At the DFT-PBE level, monoclinic CsHSO4 (remark: doubtful: it includes the strain energy of another functional's geometry) shows a formation energy per atom of -1.53 eV atom⁻¹. In the lab, it shows a formation enthalpy of -1158.1 kJ/mol (298 K).

According to LAK, Pb3ZrHf2O9 in Cmmm (remark: doubtful: it includes the strain energy of another functional's geometry) has a formation energy per atom of -2.88 eV atom⁻¹.

At the WC level, CuAu2TeS3I in Cm (remark: doubtful: it includes the strain energy of another functional's geometry) shows a formation energy per atom of 0.04 eV atom⁻¹.

According to MACE-MPA-0 (machine-learned potential), Mo6CoCu in Pm-3 has a formation energy per atom of 0.08 eV atom⁻¹.

At the revTPSS level, La3Y3TaNbSe14 in P1 (remark: doubtful: it includes the strain energy of another functional's geometry) shows a formation energy per atom of -1.54 eV atom⁻¹.

According to DFT-PBE, TaVSe5 in Pm has a formation energy per atom of -0.32 eV atom⁻¹.

At the PET-OMat-S (machine-learned potential) level, IrPt3Al4 in Pm shows a formation energy per atom of -0.88 eV atom⁻¹.

At the PW91 level, ordered PbS0.5Se0.5 in C2/m shows a formation energy per atom of -0.68 eV atom⁻¹.